Ba(OH)2 (barium hydroxide) (Pnma, no. 62) | DFT (r2SCAN) | shear modulus: 16 GPa | Young's modulus: 40 GPa
Mg3Nd (P6_3/mmc, no. 194) | DFT (PBE) | formation energy: -0.07 eV per atom
Pd3S4Cl2 (C2/m, no. 12) | rev-vdW-DF2 | net magnetic moment: 0.00 μB per atom
PtK2Sb2 (Cmcm, no. 63) | DFT (r2SCAN) | calculated band gap: 0.00 eV
CdKAs (P6_3/mmc, no. 194) | HSEsol | calculated least direct gap: 0.48 eV | density: 4.30 g/cm³ | energy above competing phases: 34 meV/atom
Pt3Th3Sb4 (I-43d, no. 220) | r²SCAN+rVV10 | shear modulus: 63 GPa | Young's modulus: 162 GPa
hexagonal strontium nickelate | G0W0 with the Bethe-Salpeter equation (from r²SCAN) | energy of the lowest direct exciton by G0W0 and the Bethe-Salpeter equation: 1.68 eV | binding energy of the lowest singlet exciton on G0W0's levels: 1.30 eV
Li4Na2Si2O7 (C2, no. 5) | DFT (r2SCAN) | formation energy: -2.48 eV per atom
Tl5Cs2SbF10 (Cm, no. 8) | r²SCAN+rVV10 | calculated band gap: 3.59 eV
pyrochlore iron(III) fluoride | r²SCAN+U | net magnetic moment: 0.00 μB per atom
Zr2N2Se (P63/mmc) | hybrid DFT (HSE06) | calculated least direct gap: 2.51 eV
YZnInO4 (R3m) | hybrid DFT (HSE06) | formation energy: -2.30 eV per atom